First-principles data

baddeleyite-type HfO$_2$, Y–Cu complex (Y$_{\mathrm{Hf}}$–Cu$_{\mathrm{i}}$), charge -1, spin 1/2, about C1 symmetry, nucleus: Hf with 7 O at 2.04 to 2.26 Å, 4.28 Å from the atom with the most spin by HSE06 (remark: hardly checked against measurements for such a metal; this charge is never the stable one; the orbital term is left out, and may be large; the isotropic part lacks core polarization) => smallest-magnitude principal value of the ¹⁷⁷Hf hyperfine tensor 38.8 MHz, intermediate-magnitude principal value of the ¹⁷⁷Hf hyperfine tensor 39.6 MHz, ¹⁷⁷Hf HFC principal value A$_{ii}$ (greatest in magnitude) 42.9 MHz